First-principles data

Compound	Space group	Functional	Splitting of the top two valence bands [eV]
MgSiO3	Pbcn	r2SCAN meta-GGA	0.00
CaAgSeBr	No. 166	r2SCAN+rVV10	0.00
CaBiCuSe₃	No. 11	r2SCAN+rVV10	0.29
K₂SrCl₄	No. 55	r2SCAN+rVV10	0.00
KAgHgSe₂	No. 12	r2SCAN+rVV10	0.30
Tb3SbO7	Cmcm	r2SCAN meta-GGA	0.09
Y₂O₂(CN₂)	No. 194	r2SCAN meta-GGA	0.00
Bi6ZnO8(SO4)2	C2	r2SCAN meta-GGA	0.19